Computed values

compound, symmetry, method, result
Ga1 Ir4 Nb3, P4/mmm, r2SCAN, bulk modulus 271 GPa
RaPb2Se3, Immm, r²SCAN shifted to the HSE06 gap+SOC, zero-frequency electronic refractive index 3.33; electronic dielectric constant 11.1; index of refraction at 589 nm 4.14; birefringence Δn at long wavelengths 0.235; birefringence at 589 nm 0.331; direct absorption onset at α = 1 μm⁻¹ 1.41 eV
Cu1 La1 Se2 Sn1 Te1, Cmcm, r²SCAN+rVV10 shifted to the HSE06 gap, zero-frequency electronic refractive index 3.29; electronic dielectric constant 10.8; index of refraction at 589 nm 4.32; birefringence Δn at long wavelengths 0.427; birefringence at 589 nm 1.024; direct absorption onset at α = 1 μm⁻¹ 1.94 eV
Cu1 Mg2 Pt1, Pmmm, r2SCAN, average volume of magnesium atoms by Bader partitioning 5.5 Å3; average volume of platinum atoms by Bader partitioning 27.8 Å3; average volume of copper atoms by Bader partitioning 22.8 Å3
Ti2AgN, R-3m, r2SCAN, CIELAB lightness L* 75; colour parameter a* -1; b* 0.00; chroma C* 1
Mg3 Rh4 Zr1, P4/mmm, r2SCAN, C11 241 GPa; C12 89.8 GPa; C13 98.9 GPa; C33 221 GPa; C44 74.9 GPa; C66 68.0 GPa
Au1 Hf1 Zn2, F-43m, r2SCAN, plasma frequency 5.64 eV; root-mean-square Fermi velocity 8.41 ×10⁵ m/s; ρ0 × λ 13.1 ×10⁻¹⁶ Ω m²
GdHPo, P-6m2, r2SCAN, Vzz at the Gd nucleus 4.81 ×10²¹ V/m²; EFG asymmetry parameter η at the Gd site 0.00; size of the Gd NMR quadrupolar coupling CQ 148 MHz; highest Gd NQR frequency 73.8 MHz; Vzz at the H nucleus -0.33 ×10²¹ V/m²; EFG asymmetry parameter η at the H site 0.00
Cr4 Se8 Ti1, P-3m1, r2SCAN, C11 114 GPa; C12 31.1 GPa; C13 26.3 GPa; C33 64.1 GPa; C44 35.2 GPa; C14 -3.6 GPa
Ba16 O37 Re6, C2/m, r2SCAN, r2SCAN band gap before spin-orbit correction 1.69 eV
Co2 K1 S2, I4/mmm, r2SCAN, reflectivity for light of wavelength 450 nm 22 %; reflectivity for light of wavelength 550 nm 33 %; reflectivity for light of wavelength 633 nm 22 %; reflectivity for light of wavelength 650 nm 21 %
F6 Ga1 K3, R-3, r2SCAN, average volume of potassium atoms by Bader partitioning 19.6 Å3; average volume of gallium atoms by Bader partitioning 6.4 Å3; average volume of fluorine atoms by Bader partitioning 16.1 Å3